First-principles data

1. C vacancy with added 2 H near the interface of nitrided SiO2 on the polar faces of 4H-SiC, depth 3.8 Å into 4H-SiC measured from interface 1, the (0001) Si face of 4H-SiC facing nitrided SiO₂: HSE06 (remark: one site in one model; this method missed its lab check) A_iso(29Si) of the atom with the highest spin population, q = +1 -185.9 MHz
2. an O vacancy with added H and OH near the interface of SiO2 on Si(001) (model 2), 0.8 Å into the Si from interface 1: HSE06 (remark: one site in one model; its rebonding leaves an atom further out short of a bond; this method missed its lab check) A_iso(29Si) of the atom with the highest spin population, q = -1 -351.0 MHz
3. an O vacancy near the interface of HfSiO4 on Si(001), 0.7 Å into the amorphous HfSiO4 from interface 2, the lower (001) face of Si against HfSiO4, at a site bonded to 2 Hf + 1 Si: HSE06 (remark: one site in one model; this method missed its lab check) A_iso(29Si) of the atom with the highest spin population, q = +1 -193.9 MHz